DFT results

| compound | symmetry | case | theory | result |
|---|---|---|---|---|
| InSnTe | No. 166 | - | r2SCAN+D3(BJ) | unit-cell parameter a 4.457 angstrom; c-axis lattice parameter 37.66 angstrom; ρ_calc 5.553 g/cc; avg. NN distance rNN 2.814 angstrom; mean interlayer d-spacing 12.55 angstrom |
| rock-salt PbSe | - | nitrogen-on-selenium substitution, 1 in 16 | DFT-r2SCAN | unit-cell parameter a 6.140 angstrom; avg. dopant–NN distance (6 neighbors) 2.822 angstrom; relative change in volume per atom -1.810 % |
| MgHf2Ga9 | P4/mmm | - | DFT-r2SCAN | unit-cell parameter a 4.059 angstrom; c-axis lattice parameter 12.43 angstrom |
| KFeO2 | No. 122 | silver-on-potassium substitution, 1 in 8 | DFT-HSE06 | unit-cell parameter a 5.544 angstrom; c-axis lattice parameter 8.142 angstrom; avg. dopant–NN distance (4 neighbors) 2.556 angstrom; relative change in volume per atom -1.797 % |
| SrWGaO5 | No. 15 | - | DFT-r2SCAN | unit-cell parameter a 6.874 angstrom; b lattice parameter 9.150 angstrom; c-axis lattice parameter 7.451 angstrom; ρ_calc 6.536 g/cc; avg. NN distance rNN 1.949 angstrom; conventional unit cell angle β 114.0 ° |
| MgCdSSe | No. 26 | - | DFT-HSE06 | unit-cell parameter a 4.203 angstrom; b lattice parameter 7.236 angstrom; c-axis lattice parameter 6.783 angstrom |
| Mo2GaB | No. 194 | - | DFT-r2SCAN | unit-cell parameter a 3.141 angstrom; c-axis lattice parameter 12.70 angstrom; ρ_calc 8.340 g/cc; avg. NN distance rNN 2.298 angstrom; minimum nearest-neighbour distance 2.167 angstrom |
| SrAu2Zn2 | Cmme | Ag substituting for Zn (4-fold site), 1 in 12 | DFT-PBEsol | unit-cell parameter a 6.463 angstrom; b lattice parameter 6.433 angstrom; c-axis lattice parameter 10.07 angstrom; avg. dopant–NN distance (4 neighbors) 2.729 angstrom; relative change in volume per atom 0.641 % |